Calculations on nitrogen vacancy near the Si₃N₄/Si(001) interface (z = 0.2 Å into a-Si₃N₄ (z = 0 at interface 2), bonding neighbors: 3 Si) with DFT-r2SCAN (remark: one site in one model; a nearby site is lower; a lower state of another sort isn't counted; the same calculation in HSE06 missed its lab check) yield an energy of the +1/0 charge transition level above the valence-band maximum of silicon of 0.35 eV.
Calculations on a near-interfacial V_Si center in a SiO₂-on-Si(110) stack (d = 6.7 Å into Si from interface 1, 4 bonded Si neighbours) with HISS (remark: one site in one model; a nearby site is lower; a lower state of another sort isn't counted; the same calculation in HSE06 missed its lab check) yield an energy of the -1/-2 charge transition level above the valence-band maximum of silicon of 1.32 eV.